According to RPBE//r²SCAN+rVV10, the etch step (*Si)SiF3 + H(g) → *Si• + SiHF3(g) (H• breaking the last Si-Si back bond; once the site has reacted with 2 F2) on Si(111), with one F on each top Si atom (1.15 nm² cell) (remark: not checked against measurements; an adsorbed atom starts beneath the surface) has an E_ads of the reactant prior to reaction (more negative = stronger binding) of 0.05 eV, a reaction energy ΔE = E(separated products) − E(separated reactants) of -2.98 eV, an energy of the adsorbed products relative to the separated reactants, before desorption of -2.74 eV and an energy of the desorbed gaseous product relative to its adsorbed state of -0.24 eV.